Calculated properties

When a Zn atom (bonded to 4 O at 1.90 to 2.19 Å) in InGaZnO4 (amorphous, quench rate = 270 K/ps) (defect-free, melt-quenched sample 5) is calculated with HSE06 on r²SCAN geometries (remark: such values missed their lab check; a learned potential made the glass), the ⁶⁷Zn NQCC (C_Q) is -32.9 MHz. When a Zn atom (bonded to 4 O; 3.60 Å from the defect) at an O vacancy (charge +2; the missing O was bonded to 1 In and 2 Ga; nearest metals In at 2.0 Å, Ga at 2.6 Å, Ga at 2.7 Å, Zn at 3.1 Å and Zn at 3.3 Å) in amorphous In-Ga-Zn oxide (In:Ga:Zn = 2:1:1) is calculated with LAK on r²SCAN geometries (remark: such values missed their lab check; a learned potential made the glass; the sign means little, as η is near 1), the ⁶⁷Zn NQCC (C_Q) is 21.9 MHz.